Within DFT (PBEsol), In4AlGaAs4Sb2 (C2) is found to have an enthalpy of formation of -0.18 eV per atom.